{"compound": "GeSi5C2", "space_group": "#156", "method": "hybrid DFT (HSE06)", "calculated bandgap energy [eV]": 0.00}
{"compound": "Ag2SiSSe2", "space_group": "#36", "method": "r2SCAN0", "calculated bandgap energy [eV]": 2.80}
{"compound": "L12 SnPt3", "method": "DFT (r2SCAN)", "calculated bandgap energy [eV]": 0.00}
{"compound": "GaAu5Sc6", "space_group": "#65", "method": "HISS", "calculated bandgap energy [eV]": 0.00}
{"compound": "Hf2Te3", "space_group": "#148", "method": "hybrid DFT (HSE06)", "calculated bandgap energy [eV]": 0.00}
{"compound": "OsScGe", "space_group": "#189", "method": "DFT-PBEsol", "calculated bandgap energy [eV]": 0.00}
{"compound": "TiHf4N5", "space_group": "#87", "system": "(1 0 0) face, 3.5 Å film", "method": "DFT-PBEsol", "calculated bandgap energy [eV]": 0.00}
{"compound": "Zr2Ni4InGa", "space_group": "P-3m1", "system": "(10-10) surface, 7.2 Å film", "method": "vdW-DF2", "calculated bandgap energy [eV]": 0.00}
{"compound": "TiHf3O8", "space_group": "#71", "method": "hybrid DFT (HSE06)", "calculated bandgap energy [eV]": 4.25}
{"compound": "Y8Ag2Ga", "space_group": "C2/m", "system": "(110) surface, 9.8 Å film", "method": "SCAN+rVV10", "calculated bandgap energy [eV]": 0.00}
{"compound": "SiGe3O8", "space_group": "#18", "method": "hybrid DFT (HSE06)", "calculated bandgap energy [eV]": 5.96}
{"compound": "AlB2-type VB2", "space_group": "P6/mmm", "method": "rev-vdW-DF2", "calculated bandgap energy [eV]": 0.00, "observed": "band gap 0 eV (a metal, no gap)"}
{"compound": "CdZn3Mg4Te8", "space_group": "#5", "method": "r2SCAN+D3(BJ)", "calculated bandgap energy [eV]": 2.29}
{"compound": "LaAs2", "space_group": "#14", "system": "(0 0 1) face, 10.2 Å film", "method": "DFT (LDA)", "calculated bandgap energy [eV]": 0.19}
{"compound": "V3Ni", "space_group": "Pm-3n", "method": "hybrid DFT (HSE06)", "calculated bandgap energy [eV]": 0.00, "observed": "band gap 0 eV (A15, a metal, no gap)"}
{"compound": "MoZrTi2Te8", "space_group": "#10", "method": "hybrid DFT (HSE06)", "remark": "not the ground state", "calculated bandgap energy [eV]": 0.00}
{"compound": "La2Mg", "space_group": "#63", "system": "(0 0 1) face, 5.7 Å film", "method": "DFT (r2SCAN)", "calculated bandgap energy [eV]": 0.00}
{"compound": "GaIrTiMg", "space_group": "#216", "method": "HSEsol+SOC", "calculated bandgap energy [eV]": 1.49}
{"compound": "Ag2Au3", "space_group": "#83", "system": "(1 1 0) face, 18.0 Å film", "method": "DFT (r2SCAN)", "calculated bandgap energy [eV]": 0.00}
{"compound": "AlGaPd", "space_group": "#107", "system": "(1 0 0) face, 10.0 Å film", "method": "hybrid DFT (HSE06)", "calculated bandgap energy [eV]": 0.00}
{"compound": "HgCaSrAs2", "space_group": "#36", "method": "SG4", "remark": "doubtful: the gap is so narrow that the bands may be crossed or inverted", "calculated bandgap energy [eV]": 0.10}
{"compound": "AlSr3O", "space_group": "#221", "method": "vdW-DF3-opt2", "calculated bandgap energy [eV]": 0.00}
{"compound": "Mo2VO8", "space_group": "#164", "method": "rev-vdW-DF2", "calculated bandgap energy [eV]": 0.00}
{"compound": "W4Rh5Zn", "space_group": "P4/mmm", "system": "(101) surface, 10.9 Å film", "method": "r2SCAN+SOC", "calculated bandgap energy [eV]": 0.00}